Simulation summary

CH3C(CH)CH3 on W(110) by RPBE//rev-vdW-DF2 (remark: the same calculation in rev-vdW-DF2 missed its lab check) => ΔE_form (ref. CH4(g) and H2(g)) 3.33 eV